Zr4Si2CN (P-3m1) by DFT (PBEsol) => N(E) within ~0.2 eV of E$_{F}$ 0.361 states/eV per atom, Hill shear modulus 101.6 GPa, modulus of elasticity (Hill average) 254.2 GPa, C$_{11}$ 273.8 GPa, C$_{12}$ 98.82 GPa, C$_{13}$ 122.6 GPa
Ti$_{6}$O (P$\bar{3}$1m, trigonal) by mBEEF => N(E) within ~0.2 eV of E$_{F}$ 0.681 states/eV per atom
PdGeSe$_{4}$ (P2/m, monoclinic) by vdW-DF-cx => N(E) within ~0.2 eV of E$_{F}$ 0.302 states/eV per atom
ordered V$_{2}$CS$_{0.5}$Se$_{0.5}$ (P$\bar{6}$m2, hexagonal) by vdW-DF2 => N(E) within ~0.2 eV of E$_{F}$ 0.783 states/eV per atom
TaO (P4/nmm, tetragonal), uniaxial [001] strain of -1.2% by DFT (LDA) => N(E) within ~0.2 eV of E$_{F}$ 0.580 states/eV per atom, average electron speed at the Fermi level 4.459 10⁵ m/s, E$_{strained}$ − E$_{unstrained}$ 1.629 meV/atom, uniaxial stress (+ tensile, − compressive) -4.061 GPa
Sc$_{3}$AuZn$_{3}$Si$_{2}$ (P$\bar{6}$2m, hexagonal) by BEEF-vdW => N(E) within ~0.2 eV of E$_{F}$ 0.277 states/eV per atom
Si3Al5 (Cmmm) by DFT (r2SCAN) (remark: doubtful) => N(E) within ~0.2 eV of E$_{F}$ 0.349 states/eV per atom
Rh$_{2}$Ni$_{2}$Mg$_{3}$In (Fmmm, orthorhombic), biaxially strained by +3% in the (100) plane by MS-PBEl => N(E) within ~0.2 eV of E$_{F}$ 0.269 states/eV per atom, E$_{strained}$ − E$_{unstrained}$ 14.32 meV/atom, average in-plane stress (tensile positive) 5.362 GPa